Calculated properties

LDA on r2SCAN+rVV10 geometries gives a free-standing (201) film of 8 cation layers cut from antipolar orthorhombic (Pbca) HfO2 (indexed on a 10.0 × 5.2 × 5.0 Å cell, with 6 H2O taken up on each face per 74 Å² cell) (remark: not checked against measurements; some molecules are loosely bound and turn easily; sensitive to the arrangement of H) a magnitude of the difference between its faces' vacuum levels of 0.00 eV.

r2SCAN on r2SCAN+rVV10 geometries gives an unsupported ultrathin film of alpha-phase Ga2O3 (corundum, R-3c) consisting of 10 cation layers parallel to (10-10) (indexed on a 5.0 × 5.0 × 13.4 Å cell, with 3 HF taken up on each face per 67 Å² cell) (remark: not checked against measurements; sensitive to the arrangement of H) a magnitude of the difference between its faces' vacuum levels of 0.00 eV.

PBEsol on r2SCAN+rVV10 geometries gives a free-standing (001) slab of tetragonal (P42/nmc) Hf0.5Zr0.5O2 with 6 cation layers (indexed on a 3.6 × 3.6 × 5.2 Å cell, Hf and Zr in alternate planes, with 1 HF taken up on each face per 26 Å² cell) (remark: not checked against measurements; the film left that phase as it relaxed, and what it became depends on the search; sensitive to the arrangement of H) a magnitude of the difference between its faces' vacuum levels of 0.12 eV.

HSE06 on r2SCAN+rVV10 geometries gives a slab model of the monoclinic ZrO2 (010) surface (P21/c, free-standing, 6 cation layers) (with 2 H2O taken up on each face per 27 Å² cell) (remark: not checked against measurements; sensitive to the arrangement of H) a magnitude of the difference between its faces' vacuum levels of 0.00 eV and a change in ionisation energy from the bare film (from the bulk band edge, mean of both faces) of -2.03 eV.

LDA on r2SCAN+rVV10 geometries predicts that an isolated slab of 6 cation layers cleaved from bulk rutile GeO2 (P42/mnm) along the (100) plane (2×2 cell, with 5 H2O taken up on each face per 51 Å² cell) (remark: not checked against measurements; some molecules are loosely bound and turn easily; sensitive to the arrangement of H) has a magnitude of the difference between its faces' vacuum levels of 0.01 eV.

r2SCAN+rVV10 gives a free-standing (01-11) film of 6 cation layers cut from hexagonal (P-3m1) La2O3 (indexed on a 3.9 × 3.9 × 6.1 Å cell, 2×1 cell, with 3 NH3 taken up on each face per 55 Å² cell) (remark: not checked against measurements; some molecules are loosely bound and turn easily; sensitive to the arrangement of H) a magnitude of the difference between its faces' vacuum levels of 0.00 eV and a change in ionisation energy from the bare film (from the bulk band edge, mean of both faces) of -0.81 eV.

PBEsol on r2SCAN+rVV10 geometries gives a free-standing (110) film of 8 cation layers cut from cubic (fluorite, Fm-3m) CeO2 (with 2 NH3 taken up on each face per 42 Å² cell) (remark: not checked against measurements; sensitive to the arrangement of H) a magnitude of the difference between its faces' vacuum levels of 0.01 eV.